Simulation summary

SrIrRhSe₆ [P312, no. 149] by MACE-MPA-0 (machine-learned potential) -> volume 24 Å^3/atom